| Formula | Symmetry | Method | Computed DD-RSH-CAM direct–fundamental gap difference E$_{g}$,dir − E$_{g}$ [eV] |
|---|---|---|---|
| Cd2Br3 | P-3m1 | DD-RSH-CAM with spin-orbit coupling | 0.73 |
| lead diiodide | Pmmn | DD-RSH-CAM with spin-orbit coupling | 0.09 |